DFT results

BLYP predicts that a neutral Zn-on-Rh antisite in La2Rh3Zn [R-3m] (24-atom cell) has a density of states within about 0.4 eV of the Fermi level of 0.473 states/eV per atom. optB88-vdW gives the (10-10) face of hexagonal MnNi₅ [P-62m] (7.4 Å film) a computed band gap of 0.00 eV. PBEsol gives a lithium-on-palladium substitution (LiPd) (next to 7 Ga, 1 Hf and 6 Pd) in trigonal HfPd₃Ga₂ [P-3m1] (1 in 18) a substitution energy of 0.47 eV. SCAN+rVV10 gives the (010) surface of SrCa2Te3 [Immm] (12.8 Å film) (remark: doubtful: it includes the strain energy of another functional's geometry) a surface energy of 0.41 J/m2. HSE06 gives rhombohedral La₂PTe [R-3m] a density of states within about 0.4 eV of the Fermi level of 0.350 states/eV per atom. PBEsol gives the (001) face of orthorhombic SrZn [Pnma] (15.5 Å film) a surface energy of 0.58 J/m2. MACE-MPA-0 (machine-learned potential) predicts that monoclinic Bi₂Sb₃GaTe₉ [Cm] (remark: doubtful: it includes the strain energy of another functional's geometry) has an energy of formation of -0.20 eV/atom. r2SCAN gives hexagonal titanium digermanide (TiGe₂) [P6₂22] a density of states within about 0.4 eV of the Fermi level of 0.421 states/eV per atom.